Calculated properties

formula & method & remark & log10 of the effective first-order rate constant in s⁻¹ for 100 Pa of coreactant at 200 °C & log10 of the effective first-order rate constant in s⁻¹ for 100 Pa of coreactant at 300 °C & log10 of the effective first-order rate constant in s⁻¹ for 100 Pa of coreactant at 400 °C \\
\hline
the gas-phase reaction MoF6 + SiH4 → MoHF5 + SiH3F & transition-state theory on PBE0-D3(BJ) & not checked against measurements & -7.0 & -5.2 & -3.9 \\
the gas-phase reaction NbH5 + NH3 → NbH4(NH2) + H2 & transition-state theory on ωB97M-V & not checked against measurements; the reactants first form a complex; the barrier from the reactants' complex may be much higher & 7.0 & 6.3 & 5.8 \\